Ga_Hf near the a-HfO$_{2}$/a-InGaZn$_{4}$O$_{7}$ interface, 1.0 Å into the amorphous HfO2 from interface 1, at a site bonded to 7 O; TASK (remark: one site in one model; the glass itself may hold the carrier; includes a wider rearrangement of the stack; involves a charge at which the stack's own anions bond to each other; not converged with the cell's size; the same calculation in HSE06 missed its lab check); thermodynamic transition level ε(+1/-1) relative to the valence band maximum of amorphous InGaZn$_{4}$O$_{7}$: 0.45 eV
interstitial nitrogen near the interface between amorphous Al$_{2}$O$_{3}$ and the underlying amorphous InGaZn$_{4}$O$_{7}$, 1.7 Å into the amorphous InGaZn4O7 from interface 1, bonded to 1 Al + 2 O at charge +3, bonded to 1 O + 3 Zn at charge -1; HSE (remark: one site in one model; a metastable level; the glass itself may hold the carrier; its depth differs with its charge; this method missed its lab check); thermodynamic transition level ε(+1/0) relative to the valence band maximum of amorphous InGaZn$_{4}$O$_{7}$: 2.28 eV; CTL (+1/0) depth below the a-InGaZn$_{4}$O$_{7}$ CBM: 0.20 eV; thermodynamic transition level ε(+1/0) relative to the valence band maximum of amorphous Al$_{2}$O$_{3}$: 2.08 eV; CTL (+1/0) depth below the a-Al$_{2}$O$_{3}$ CBM: 3.36 eV